Calculated properties

- glassy In2O3, O atom (bonded to 4 In; 3.48 Å from the defect) at interstitial H (charge +1; as a hydroxyl; nearest metals In at 2.5 Å, In at 2.6 Å, In at 2.7 Å, In at 2.7 Å and In at 2.7 Å): LAK on r²SCAN geometries (remark: such values missed their lab check; a learned potential made the glass) NQCC C_Q for ¹⁷O -2.25 MHz
- monoclinic ZrO2 (space group P21/c), Si on Zr's site next to interstitial H, charge -1, C1 symmetry, local vibrational mode: the 5th highest of 6, a bend or wag of H across its bond to Si: r2SCAN meta-GGA isotopic shift Δν in the harmonic approximation (³⁰Si relative to ²⁸Si at the Si atom of the defect) -1.6 cm-1
- zinc-blende SiGe, complex formed by a boron dopant on a germanium site and a silicon vacancy (BGe–VSi), chemically ordered alloy, total spin moment of 1 μ_B in the 0 charge state and 2 μ_B in the -1 charge state: HISS (remark: the spin is unsure; this method missed its lab check) (-/0) acceptor level above the valence band 0.57 eV, (-/0) acceptor level below the conduction band 0.78 eV
- otherwise H-covered GaN(0001), reaction SiH2(g) + NH2* → NH(SiH3)* (insertion in a surface bond) at a surface Ga atom, H on three top atoms in four, a neighbouring Ga bears H, 1.05 nm² cell: RPBE//r²SCAN+rVV10 (remark: not checked against measurements; a higher saddle may lie on the way; a structure isn't fully relaxed; the surface rearranged as it relaxed) transition state energy with respect to the isolated reactants -0.07 eV
- Ir (iridium) (space group Fm-3m), freestanding 0.89-nm-thick (111)-oriented thin film, 4 monolayers: r2SCAN meta-GGA relaxed interlayer spacing d_1,2 (layers numbered from the top) 2.184 angstrom, relaxed interlayer spacing d_2,3 (layers numbered from the top) 2.195 angstrom, relaxed interlayer spacing d_3,4 (layers numbered from the top) 2.184 angstrom
- the asymmetric 25° grain boundary (-2 2 0 5)/(-1 1 0 1) in hcp Ru: r2SCAN meta-GGA (remark: not checked against measurements) grain-boundary energy γGB 1.49 J/m²
- fluorinated monoclinic HfO2(-111) surface at a F coverage of 18.3 nm⁻², reaction Hf(OCH3)* + F* + CH3OH(g) → Hf(OCH3)2* + HF(g) at a top Hf atom (originally bonded to already come out onto the surface, 6.3 Å from its site, and has 6 F), rebuilt surface geometry, in-plane cell area 1.31 nm²: HSE06-D3(BJ)//r²SCAN+rVV10 (remark: not checked against measurements; includes a rearrangement of the surface; the surface has many rebuilt forms, and lower ones may exist; the surface is metastable, as it has a lower form) reaction energy for uptake of the ligand 0.15 eV
- alpha-quartz SiO2 (space group P3221), Hf on Si's site next to interstitial H, net spin 1 μB at charge 0 and 0 μB at charge -1, in a metastable form at charge -1: HSE06 hybrid DFT (remark: one charge is never the lowest (negative U); one vibration describes it poorly; such barriers missed their lab check, and real ones can be far lower) classical barrier to electron trapping by the defect in charge state 0, from configuration-coordinate curves 0.42 eV, electron capture barrier from Marcus theory (initial charge state 0) 0.23 eV, non-radiative hole-capture barrier by Marcus theory, starting from charge state -1 0.70 eV
- aqueous cleavage of the Ge-Si bond of Ge(OSiH3)(SiH3)2-SiH3 (a cluster model of SiGe under its native oxide) by F⁻, 3 additional explicit water molecules, 1 M etchant, associative mechanism: LC-ωPBE-D3(BJ)/SMD//B3LYP-D4 (remark: this method missed its lab check; ωB97M-V's barriers for Ge and SiGe are far above those from measured etch rates) Gibbs free energy of activation ΔG‡ at 25 °C for the greatest climb from the reactants or any previously reached minimum 162.9 kJ/mol, log₁₀(k_TST/s⁻¹) per bond (25 °C, [etchant] = 1 M) -15.8
- gaseous Pt(CO)3⁺, doublet, cation of: tricarbonylplatinum: ωB97X-D3(BJ) Pt(center)–C(ligand) distance 1.994 angstrom, C-Pt-C bond angle (min.) 98 deg, largest carbon–platinum–carbon bond angle 164 deg
- Ge dangling bond backed by two Si and one Ge near the interface of SiO2 on relaxed Si0.75Ge0.25(001), at a depth of 1.4 Å in the Si0.75Ge0.25 from interface 1: r2SCAN meta-GGA (remark: one site in one model; the same calculation in HSE06 failed its lab check on Si and SiC) 0/-1 CTL relative to the Si0.75Ge0.25 VBM 0.54 eV
- gaseous ZrCp(NMe2)3⁺, doublet, cation of: (cyclopentadienyl)tris(dimethylamido)zirconium: ωB97X-D3(BJ) N-Zr-N bond angle (min.) 103 deg, largest nitrogen–zirconium–nitrogen bond angle 111 deg